DFT results

| formula | symmetry | case | theory | remark | result |
|---|---|---|---|---|---|
| NiBi2 | C2/m, no. 12 | at 1.5 GPa | r²SCAN+rVV10 | - | atomic volume 23 A^3/atom |
| Mg2SSe | R-3m, no. 166 | at 10 GPa | RS-DDH | - | calculated E_g^dir 4.257 eV |
| PtAg3 | Pm-3m, no. 221 | at 4 GPa | vdW-DF2 | - | mean carrier speed at the Fermi energy 8.953 10⁵ m/s |
| SrSnV2O8 | P-3m1, no. 164 | under biaxial strain of -1.5% in the (11-20) plane | r2SCAN meta-GGA | - | lattice strain Δd/d_0 of the (11-20) planes 1.261 % |
| B4N3P | Pm, no. 6 | - | GGA-PBEsol | without LO-TO splitting | highest Γ-point phonon frequency 1078 1/cm |
| Sr2Au | Cmce, no. 64 | - | GGA-PBEsol | - | formation energy -0.5 eV/atom |
| LaSn2 | P-3m1 | - | r2SCAN meta-GGA | - | atomic volume 31 A^3/atom |
| BaCdOS | P63mc, no. 186 | - | PBEsol+U | - | conduction-band effective mass 0.24 m₀ |